Calculated properties

r2SCAN+U gives FeCu7La6Sr2O20 (space group Pm) a K0 of 148 GPa.

r2SCAN meta-GGA predicts that PdLa2O2 (space group I4/mmm) has a K0 of 65 GPa.

r2SCAN+U predicts that NiBiSr2O6 (space group P21/c) has a K0 of 123 GPa.

r2SCAN+rVV10 gives C10H6Cl4O2P2 (space group P21) a K0 of 11 GPa.